The reaction Mg-O + HF → Mg-F + H-O of one molecule with one Mg-O bond in MgSiO3 (amorphous) (at one 2.35 Å bond picked as typical, with the attacked Mg bonded to 6 O, and the leaving O to 1 Si and 3 Mg at angles of 79°, 113° and 126° to the bond, in the product) was studied in r2SCAN+rVV10 (remark: a learned potential made the glass; other bonds change too; the molecule falls apart with no barrier), where its Bader charge on Mg at the site of attack equals 1.71 e, its net atomic charge of the leaving O from Bader analysis equals -1.45 e, its q_Bader(F of the molecule) equals -0.87 e and its q_Bader(transferred H) equals 0.63 e.